Computed values

[r2SCAN+U] Ni4MgO8 [R-3m]: volume = 10.4 Å³ per atom
[DD-RSH-CAM] Hg2P3Cl [C2/c], interstitial H: transition level above valence band (+1/-1) = 1.52 eV, transition level below conduction band (+1/-1) = 0.24 eV
[r2SCAN] Np [Pnma]: energy of formation = 0.00 eV per atom
[r2SCAN] Zr2HfSi2 (1 0 0) surface [P4/mbm], Hf termination above Si and, on the other side, Si termination above Zr: mean surface energy = 2.20 J/m², mean tensile surface stress averaged over directions = 1.7 N/m
[r2SCAN] K2NaTlO3 [P21/c], (001) surface, ending in 2 O over NaTl, from the bulk band edges: ionization potential = 4.75 eV
[r2SCAN] Cu2Zn0.75Fe0.25SiS4 [Pmn21], random alloy: mean sizes of spin moments in atomic spheres (Fe) = 3.21 μB
[r2SCAN+rVV10] Ba5As4 [Cmce], (100) surface, ending in As over 2 Ba, from the bulk band edges: electron affinity = 3.42 eV
[r2SCAN+rVV10] CeCsSiS4 (0 1 0) surface [Pnma], half a layer of S termination above CsCeSiS2: surface energy = 0.37 J/m²
[DD-RSH-CAM] Ba2OSe [Pmn21], V_Se center (remark: further charges may be stable): transition level above valence band (+2/+1) = 2.07 eV, transition level below conduction band (+2/+1) = 1.56 eV, transition level above valence band (+1/0) = 3.05 eV, transition level below conduction band (+1/0) = 0.58 eV
[HSE06] beta-VAgO3 [Cm], Mo_V center, site 2a: 0.42 0 0.64 (remark: further charges may be stable): transition level above valence band (+1/0) = 1.96 eV, transition level below conduction band (+1/0) = 0.89 eV
[HSE06] BaAgBi0.733P0.267 [P63/mmc], random alloy: gaps to the conduction edge at other points (M) = 0.47 eV
[r2SCAN with HSE06 band edges] AgZnPS4 [Pna21], Zn on S's site, site 4a at 0.11 0.75 0.33: unpaired electrons (charge +2) = 0.00, unpaired electrons (charge +1) = 1, unpaired electrons (charge 0) = 0.00, unpaired electrons (charge -2) = 0.00, unpaired electrons (charge -4) = 0.00
[r2SCAN] AlZnON (1 2 0) surface [Pca21], Zn0.5O0.5 (out of AlZnON) termination above Zn0.5AlO0.5N (out of AlZnON) and AlZnON: outer atoms move out from slab middle (O) = 0.07 Å, outer atoms move out from slab middle (Zn) = -0.20 Å
[r2SCAN with HSE06 band edges] MgSiP2 [Pna21], Al_Si center, at the chemical potential limit most favorable to the defect (remark: further charges may be stable): formation energy with Fermi level in mid gap = 0.43 eV
[r2SCAN+rVV10] HfTiSe4 [P2/m]: layer thickness between outermost nuclei = 3.12 Å, layer strain when freed = 0.0 %, layer spacing in the crystal = 6.13 Å, shortest contact between layers = 3.68 Å
[r2SCAN] Gd3Nb0.7Sb0.3O7 [Cmcm], random alloy (remark: The cell didn't keep the structure that is given, since the atoms of one kind of site moved 0.22 Å together, so its values are those of a distorted form): mean sizes of spin moments in atomic spheres (Gd) = 6.85 μB